A tantalum-on-germanium substitution (Ta(Ge)) in Ni₂Ge (P6₃/mmc) (16.7% Ta-doped) was studied in r2SCAN, where its DOS near E_F (about ±0.4 eV) equals 0.493 states/eV per atom.
A manganese-on-iron substitution (Mn(Fe)) in RuFeP₂ (Pmc2₁) (on 1 of 8 sublattice sites) was studied in MS-PBEl, where its DOS near E_F (about ±0.4 eV) equals 0.319 states/eV per atom, its spin polarisation of the electronic states near the Fermi level equals -20.03 %, its net spin magnetization integrated over the cell equals 1.756 μB and its largest on-site spin moment equals 0.560 μB.
Within r2SCAN+rVV10, I substituting for S (site 3 of 4) in TiMoS2Se2 (Pm) (12.5% I) is found to have a DOS near E_F (about ±0.4 eV) of 0.417 states/eV per atom.
A neutral O interstitial in Cs2PbPdCl6 (Fm-3m) (40-atom cell) was studied in HSE06, where its DOS near E_F (about ±0.4 eV) equals 0.270 states/eV per atom.